Calculated properties

one Cl2 molecule on free-standing monolayer h-BN with a ten-atom hole (two fused rings) whose 8 rim atoms each carry one H, the relaxed defect's two sides differ, and one is called the upper, at the transition state for passing through by r2SCAN+rVV10 (remark: the molecule can also react with the sheet) => harmonic wavenumber of the guest with the sheet held still (highest mode) 559 cm-1, harmonic wavenumber of the guest with the sheet held still (2nd highest mode) 156 cm-1